Calculated properties

[PBE+D3(BJ)] ZrTeSe (P3m1): ΔEf = -1.1 eV atom⁻¹
[SevenNet-0 (machine-learned potential)] ordered Al0.5In0.5Sb (#46): ΔEf = -0.1 eV atom⁻¹
[PBEsol] Sr2ZrTiO6 (#25): ΔEf = -3.3 eV atom⁻¹
[PET-OMat-S (machine-learned potential)] CoSnH3 (#63) (remark: doubtful: it includes the strain energy of another functional's geometry): ΔEf = 0.2 eV atom⁻¹
[r²SCAN] BaMn2HfO6 (R3) (remark: doubtful: it includes the strain energy of another functional's geometry): ΔEf = -2.8 eV atom⁻¹
[PBE] In3Ga3Al2P8 (#156): ΔEf = -0.4 eV atom⁻¹
[RPBE] ZrSi3O8 (P2/m) (remark: doubtful: it includes the strain energy of another functional's geometry): ΔEf = -2.4 eV atom⁻¹
[LDA] barium metaantimonate (#162) (remark: doubtful: it includes the strain energy of another functional's geometry): ΔEf = -2.2 eV atom⁻¹
[PBEsol] Na4LiBr5 (I4/mmm): ΔEf = -1.8 eV atom⁻¹
[PBEsol] CsCl-type LaHg (#221): ΔEf = -0.6 eV atom⁻¹
[AM05] gamma-phosphorus(V) nitride (remark: doubtful: it includes the strain energy of another functional's geometry): ΔEf = -0.3 eV atom⁻¹ [lab value: P3N5 (phase not stated): formation enthalpy -298 kJ/mol]
[r²SCAN+rVV10] Cr2OSI2 (#25): ΔEf = -1.1 eV atom⁻¹
[PBEsol] CoAg (P63/mmc): ΔEf = 0.5 eV atom⁻¹
[PET-MAD-S 1.6 (machine-learned potential)] HfSi2N4 (#6): ΔEf = -1.3 eV atom⁻¹
[PBEsol] Sn3AlN (#221): ΔEf = 0.5 eV atom⁻¹
[PBE] Ge3Si (P3m1): ΔEf = 0.0 eV atom⁻¹
[r²SCAN] AuBiTeSe (#160) (remark: doubtful: it includes the strain energy of another functional's geometry): ΔEf = -0.1 eV atom⁻¹
[PBE] CaSrHf2O6 (#123) (remark: doubtful: it includes the strain energy of another functional's geometry): ΔEf = -3.4 eV atom⁻¹
[rev-vdW-DF2] SnCuO2 (#99): ΔEf = -1.0 eV atom⁻¹
[PET-OMAD-S (machine-learned potential)] In2PN (#115): ΔEf = 0.0 eV atom⁻¹
[PBE] CuAu-I ordered In0.5Ga0.5As: ΔEf = -0.3 eV atom⁻¹
[PW91] Na2TaNbO6 (#15) (remark: doubtful: it includes the strain energy of another functional's geometry): ΔEf = -2.6 eV atom⁻¹
[r²SCAN] ε-iron monosilicide: ΔEf = -0.3 eV atom⁻¹ [lab value: formation enthalpy -75 kJ/mol]
[PBE] PtPd3Si4 (#6): ΔEf = -0.6 eV atom⁻¹
[PBE+D3(BJ)] Sb2SSeI2 (#31): ΔEf = -0.5 eV atom⁻¹
[PET-OMAD-S (machine-learned potential)] WMoN (#119): ΔEf = -0.3 eV atom⁻¹
[PBEsol] WSTe (#186) (remark: doubtful: it includes the strain energy of another functional's geometry): ΔEf = -0.5 eV atom⁻¹
[MACE-MPA-0 (machine-learned potential)] SnPbO3 (#38): ΔEf = -1.5 eV atom⁻¹
[PET-OMAD-S+D3(BJ) (machine-learned potential)] As3InS3Se3 (#160): ΔEf = -0.3 eV atom⁻¹
[PBEsol] In5AlSb6 (#8): ΔEf = -0.1 eV atom⁻¹
[SevenNet-l3i5 (machine-learned potential)] Mn3Co3GaSn (P4mm): ΔEf = 0.0 eV atom⁻¹
[PBE] LuCo4As2 (#31): ΔEf = -0.5 eV atom⁻¹